DFT results

According to PBEsol, Hf_Ti in TiBi4 (No. 15) (1 in 6) has a D(E) averaged from about 0.4 eV below to about 0.4 eV above E_F of 0.767 states/eV per atom.
At the LDA level, ReMo2WB8 (Pm) shows a D(E) averaged from about 0.4 eV below to about 0.4 eV above E_F of 0.259 states/eV per atom.
According to r2SCAN+SOC, Nb5W4 (No. 139) has a D(E) averaged from about 0.4 eV below to about 0.4 eV above E_F of 0.775 states/eV per atom.
According to r2SCAN, TaIr2Cu (I4/mmm) has a D(E) averaged from about 0.4 eV below to about 0.4 eV above E_F of 0.518 states/eV per atom.
At the LDA level, Rh_Fe in Sr3ZrFe2O9 (No. 164) (1 in 6) shows a D(E) averaged from about 0.4 eV below to about 0.4 eV above E_F of 0.259 states/eV per atom, a near-E_F spin polarization of -15.64 %, a M_tot per cell of 17.69 μB and a largest on-site spin moment of 3.094 μB.
According to HSE06, Hg substituting for In (site 1 of 5) in Ba2In7Al (C222) (1 in 21) has a D(E) averaged from about 0.4 eV below to about 0.4 eV above E_F of 0.253 states/eV per atom.
According to PBEsol, Vac_Sb⁰ in Hf3Zr3CoSb2 (No. 189) (27-atom cell) has a D(E) averaged from about 0.4 eV below to about 0.4 eV above E_F of 0.950 states/eV per atom.
According to r2SCAN, Ge_C (next to 6 Ti) in HfTiGaC (No. 164) (1 in 8) has a D(E) averaged from about 0.4 eV below to about 0.4 eV above E_F of 0.361 states/eV per atom.
At the r2SCAN level, O_N (next to 3 Nb and 3 Ta) in HfTaNb4N6 (No. 187) (1 in 24) shows a D(E) averaged from about 0.4 eV below to about 0.4 eV above E_F of 0.191 states/eV per atom.
At the LDA level, Si_C in V4In2CN (No. 164) (1 in 4) shows a D(E) averaged from about 0.4 eV below to about 0.4 eV above E_F of 0.792 states/eV per atom.
At the MN15-L level, Hf_Al in C11b Cr2Al (1 in 9) shows a D(E) averaged from about 0.4 eV below to about 0.4 eV above E_F of 0.693 states/eV per atom.
At the r2SCAN level, Vac_In⁰ (site 2 of 2) in ordered MgIn0.8Ga0.2 (No. 123) (40-atom cell) (remark: doubtful) shows a D(E) averaged from about 0.4 eV below to about 0.4 eV above E_F of 0.359 states/eV per atom.
According to LDA, Hf7C2N5 (I4/mmm) has a D(E) averaged from about 0.4 eV below to about 0.4 eV above E_F of 0.243 states/eV per atom.
At the PBEsol level, Cu4Pd2AuSn (Amm2) shows a D(E) averaged from about 0.4 eV below to about 0.4 eV above E_F of 0.342 states/eV per atom and an energy of mixing ΔE_mix (reference states: Cu6AuSn and Pd6AuSn, both in space group P-6m2) of -70.74 meV atom⁻¹.
According to LAK, Fe_Co⁰ in B2 CoFe (No. 221) (32-atom cell) has a D(E) averaged from about 0.4 eV below to about 0.4 eV above E_F of 0.290 states/eV per atom, a near-E_F spin polarization of -14.05 %, a M_tot per cell of 77.6 μB and a largest on-site spin moment of 3.089 μB.
According to r2SCAN, Au2Sn2Sb (Cmc21) has a D(E) averaged from about 0.4 eV below to about 0.4 eV above E_F of 0.380 states/eV per atom.
According to PBEsol, Ga5AlN3As3 (No. 157) has a D(E) averaged from about 0.4 eV below to about 0.4 eV above E_F of 0.150 states/eV per atom.
According to r2SCAN, Mg2MnRh3 (No. 123) has a D(E) averaged from about 0.4 eV below to about 0.4 eV above E_F of 0.664 states/eV per atom and a largest on-site spin moment of 3.903 μB.
According to r2SCAN+rVV10, CoNi6Ge (No. 38) (far pair) has a D(E) averaged from about 0.4 eV below to about 0.4 eV above E_F of 0.983 states/eV per atom, a near-E_F spin polarization of -62.98 %, a M_tot per cell of 10.52 μB and a largest on-site spin moment of 2.120 μB.
According to MS2, Ca2RuIrO6 (No. 12) has a D(E) averaged from about 0.4 eV below to about 0.4 eV above E_F of 0.337 states/eV per atom, a near-E_F spin polarization of -21.54 % and a largest on-site spin moment of 1.402 μB.
At the MS0 level, InGa2BAs4 (R3m) shows a D(E) averaged from about 0.4 eV below to about 0.4 eV above E_F of 0.034 states/eV per atom.
At the r2SCAN level, Vac_Sn⁰ in SrSnS2F (No. 129) (40-atom cell) shows a D(E) averaged from about 0.4 eV below to about 0.4 eV above E_F of 0.304 states/eV per atom.
At the AM05 level, Si_Pd in B2 MnPd (1 in 16) shows a D(E) averaged from about 0.4 eV below to about 0.4 eV above E_F of 0.646 states/eV per atom, a M_tot per cell of 0.000 μB and a largest on-site spin moment of 3.839 μB.
According to HSE06+D3(BJ), Cl_Te (site 1 of 5) in Hf3ZrSe3Te5 (No. 156) (1 in 20) has a D(E) averaged from about 0.4 eV below to about 0.4 eV above E_F of 0.195 states/eV per atom.
At the HSE06 level, Ti4Mo4C3N5 (No. 156) shows a D(E) averaged from about 0.4 eV below to about 0.4 eV above E_F of 0.372 states/eV per atom.
At the HISS level, Ta2Nb2MoSe10 (No. 160) shows a D(E) averaged from about 0.4 eV below to about 0.4 eV above E_F of 0.462 states/eV per atom.
According to r2SCAN, Sc2ZrGa9 (P4/mmm) has a D(E) averaged from about 0.4 eV below to about 0.4 eV above E_F of 0.339 states/eV per atom.
According to MS-PBEl, Cu_In⁰ in InCu3O2 (No. 72) (36-atom cell) has a D(E) averaged from about 0.4 eV below to about 0.4 eV above E_F of 0.140 states/eV per atom.
According to r2SCAN, PdPtSi2 (No. 31) has a D(E) averaged from about 0.4 eV below to about 0.4 eV above E_F of 0.252 states/eV per atom, an isotropic shear modulus μ (Hill approximation) of 76.65 GPa, a Young's modulus (Voigt–Reuss–Hill average) of 201.0 GPa, an energy of mixing ΔE_mix (reference states: PtSi and PdSi, both in space group Pnma) of -11.73 meV atom⁻¹, a Hill-averaged Poisson ratio of 0.311 and an aggregate compressional wave velocity V_P of 5.299 km/s.
At the r2SCAN+rVV10 level, Mn_Si⁰ (4-fold site) in LaYMn4Si4 (No. 123) (30-atom cell) shows a D(E) averaged from about 0.4 eV below to about 0.4 eV above E_F of 0.629 states/eV per atom, a near-E_F spin polarization of -27.97 %, a M_tot per cell of 32.17 μB and a largest on-site spin moment of 3.259 μB.
At the r2SCAN level, Ti3ZnCN (No. 164) shows a D(E) averaged from about 0.4 eV below to about 0.4 eV above E_F of 0.437 states/eV per atom.
According to r2SCAN, Se_O in Zr3O (No. 182) (1 in 6) has a D(E) averaged from about 0.4 eV below to about 0.4 eV above E_F of 0.645 states/eV per atom.